Simulation summary

1. baddeleyite-type hafnium oxide, fluorine–indium complex (F_O–In_Hf), charge +1, spin 1/2, on the O site with 3 Hf at a mean 2.08 Å, about C1 symmetry, nucleus: O with 3 Hf at 2.04 to 2.16 Å, 2.69 Å from the atom with the most spin: DD-PBE0 on HSE06 geometries ¹⁷O A_iso -12.0 MHz, ¹⁷O anisotropic hfi parameter (A∥ − a)/2 -14.5 MHz, quadrupolar coupling constant χ of oxygen-17 -1.64 MHz, Voronoi atomic spin population ρ 0.085 electrons
2. rutile (titanium dioxide), aluminum–fluorine complex (Al_Ti–F_O), charge -1, spin 1/2, about C1 symmetry, nucleus: O with 1 Al at 1.88 Å and 2 Ti at 1.89 to 1.98 Å, 1.98 Å from the atom with the most spin: DD-PBE0 on HSE06 geometries ¹⁷O A_iso 2.05 MHz, ¹⁷O anisotropic hfi parameter (A∥ − a)/2 0.44 MHz, quadrupolar coupling constant χ of oxygen-17 1.90 MHz, Voronoi atomic spin population ρ -0.005 electrons
3. cubic yttrium oxide, fluorine–fluorine complex (F_O–F_O), charge +1, spin 1/2, about C1 symmetry, nucleus: O with 4 Y at 2.21 to 2.30 Å, 4.66 Å from the atom with the most spin: HSE06 (remark: this charge is never the stable one) ¹⁷O A_iso -14.6 MHz, ¹⁷O anisotropic hfi parameter (A∥ − a)/2 -3.53 MHz, Voronoi atomic spin population ρ 0.069 electrons, l = 0 projected spin population in the atom's PAW sphere 0.002 electrons, p contribution to the site's PAW-sphere spin magnetisation 0.014 electrons
4. α-alumina, silicon–silicon complex (Si_Al–Si_Al), charge +1, spin 1/2, about C1 symmetry, nucleus: O with 1 Si at 1.70 Å and 2 Al at 1.85 to 1.96 Å, 2.45 Å from the atom with the most spin: DD-PBE0 on HSE06 geometries (remark: this charge is never the stable one) ¹⁷O A_iso -113 MHz, ¹⁷O anisotropic hfi parameter (A∥ − a)/2 -10.1 MHz, Voronoi atomic spin population ρ 0.085 electrons
5. rutile germanium dioxide (P42/mnm), mercury dopant on a germanium site (Hg_Ge), charge +1, spin 1/2, about D2h symmetry, nucleus: O with 3 Ge at 1.86 to 1.89 Å, 4.38 Å from the atom with the most spin, mean of 2 alike: PBEsol on HSE06 geometries ¹⁷O A_iso -15.0 MHz, ¹⁷O anisotropic hfi parameter (A∥ − a)/2 -7.32 MHz, quadrupolar coupling constant χ of oxygen-17 7.94 MHz, Voronoi atomic spin population ρ 0.042 electrons
6. HfZrO4 (Pc), N on O's site next to N on O's site, polar orthorhombic phase, Hf and Zr in alternate (001) planes, charge -1, spin 1/2, on the O site with 2 Hf and 1 Zr at a mean 2.11 Å and the O site with 2 Hf and 2 Zr at a mean 2.19 Å, about C1 symmetry, nucleus: O with 2 Zr at 2.14 to 2.26 Å and 2 Hf at 2.15 to 2.25 Å, 2.79 Å from the atom with the most spin: r2SCAN on HSE06 geometries (remark: this charge is never the stable one; in a test radical the isotropic part was over 25% off the all-electron value) ¹⁷O A_iso -12.5 MHz, ¹⁷O anisotropic hfi parameter (A∥ − a)/2 -4.52 MHz
7. 4H-SiC (P63mc), Mg on Si's site next to O on C's site, 4H polytype, charge -1, spin 1/2, on the hexagonal site of C and the quasi-cubic site of Si, about Cs symmetry, nucleus: O with 2 Si at 1.75 Å and 1 Mg at 2.05 Å, part of the defect, 2.59 Å from the atom with the most spin: HSE06 ¹⁷O A_iso -52.7 MHz, ¹⁷O anisotropic hfi parameter (A∥ − a)/2 -3.01 MHz, quadrupolar coupling constant χ of oxygen-17 -4.82 MHz, nuclear quadrupole coupling asymmetry η 0.62, Voronoi atomic spin population ρ 0.032 electrons, l = 0 projected spin population in the atom's PAW sphere 0.006 electrons
8. periclase (magnesium oxide), lithium–nitrogen complex (Li_Mg–N_O), charge -1, spin 1/2, about C4v symmetry, nucleus: O with 5 Mg at 2.04 to 2.08 Å and 1 Li at 2.17 Å, 3.03 Å from the atom with the most spin, mean of 4 alike: DD-PBE0 on HSE06 geometries ¹⁷O A_iso -4.70 MHz, ¹⁷O anisotropic hfi parameter (A∥ − a)/2 -2.51 MHz, quadrupolar coupling constant χ of oxygen-17 0.49 MHz, Voronoi atomic spin population ρ 0.013 electrons
9. monoclinic zirconia, carbon–hafnium complex (C_O–Hf_Zr), charge -1, spin 1/2, on the O site with 4 Zr at a mean 2.21 Å, about C1 symmetry, nucleus: O with 2 Zr at 2.05 to 2.06 Å and 1 Hf at 2.16 Å, 2.95 Å from the atom with the most spin: r2SCAN on HSE06 geometries (remark: this charge is never the stable one; in a test radical the isotropic part was over 25% off the all-electron value) ¹⁷O A_iso -7.64 MHz, ¹⁷O anisotropic hfi parameter (A∥ − a)/2 -3.60 MHz
10. β-gallium oxide (C2/m), potassium dopant on a gallium site (K_Ga), charge +1, spin 3/2, on the Ga site with 4 O at a mean 1.84 Å, about C1 symmetry, nucleus: O with 3 Ga at 1.86 to 1.99 Å, 5.31 Å from the atom with the most spin: PBEsol on HSE06 geometries (remark: a lower, rearranged state exists) ¹⁷O A_iso -9.14 MHz, ¹⁷O anisotropic hfi parameter (A∥ − a)/2 -17.6 MHz, quadrupolar coupling constant χ of oxygen-17 2.51 MHz, Voronoi atomic spin population ρ 0.334 electrons
11. bixbyite In2O3 (Ia-3), Zn on In's site next to Zn on In's site, charge -1, spin 1/2, on the In site with 6 O at a mean 2.18 Å and the In site with 6 O at a mean 2.19 Å, about C1 symmetry, nucleus: O with 1 Zn at 2.07 Å and 2 In at 2.25 Å, with the most spin: DD-PBE0 on HSE06 geometries (remark: this charge is never the stable one) ¹⁷O A_iso -36.3 MHz, ¹⁷O anisotropic hfi parameter (A∥ − a)/2 -111 MHz, quadrupolar coupling constant χ of oxygen-17 -12.9 MHz, Voronoi atomic spin population ρ 0.736 electrons
12. α-quartz silica, sulfur–vacancy complex (S_O–V_O), charge +1, spin 1/2, about C1 symmetry, nucleus: O with 2 Si at 1.61 to 1.62 Å, 3.19 Å from the atom with the most spin: PBEsol on HSE06 geometries (remark: this charge is never the stable one) ¹⁷O A_iso -14.1 MHz, ¹⁷O anisotropic hfi parameter (A∥ − a)/2 -1.75 MHz, quadrupolar coupling constant χ of oxygen-17 -5.16 MHz, Voronoi atomic spin population ρ 0.027 electrons
13. wurtzite ZnO (P63mc), Na on Zn's site next to a vacancy of O, charge 0, spin 1/2, about Cs symmetry, nucleus: O with 4 Zn at 1.93 to 2.01 Å, 3.24 Å from the atom with the most spin, mean of 2 alike: r2SCAN on HSE06 geometries (remark: this charge is never the stable one; in a test radical the isotropic part was over 25% off the all-electron value) ¹⁷O A_iso -21.8 MHz, ¹⁷O anisotropic hfi parameter (A∥ − a)/2 -4.82 MHz
14. hafnon (hafnium silicate), titanium–vacancy complex (Ti_Hf–V_O), charge +1, spin 1/2, about Cs symmetry, nucleus: O with 1 Si at 1.62 Å, 1 Ti at 2.02 Å and 1 Hf at 2.20 Å, 2.02 Å from the atom with the most spin: PBEsol on HSE06 geometries ¹⁷O A_iso 6.58 MHz, ¹⁷O anisotropic hfi parameter (A∥ − a)/2 -1.66 MHz, Voronoi atomic spin population ρ 0.014 electrons
15. tetragonal rutile tin dioxide, aluminum–nitrogen complex (Al_Sn–N_O), charge -1, spin 1/2, about C2v symmetry, nucleus: O with 3 Sn at 2.04 to 2.09 Å, 2.74 Å from the atom with the most spin: DD-PBE0 on HSE06 geometries ¹⁷O A_iso 7.08 MHz, ¹⁷O anisotropic hfi parameter (A∥ − a)/2 -1.06 MHz, quadrupolar coupling constant χ of oxygen-17 6.22 MHz, Voronoi atomic spin population ρ -0.002 electrons
16. hexagonal lanthanum oxide, nitrogen–nitrogen complex (N_O–N_O), charge +2, spin 1, on the O site with 6 La at a mean 2.73 Å and the O site with 4 La at a mean 2.39 Å, about Cs symmetry, nucleus: O with 6 La at 2.61 to 2.88 Å, 4.11 Å from the atom with the most spin, mean of 2 alike: r2SCAN on HSE06 geometries (remark: in a test radical the isotropic part was over 25% off the all-electron value) ¹⁷O A_iso -1.02 MHz, ¹⁷O anisotropic hfi parameter (A∥ − a)/2 -0.71 MHz